Simulation summary

## amorphous Si95Al5 oxynitride with 33% N
r²SCAN results
remark: a learned potential made the glass
ε_s: 5.30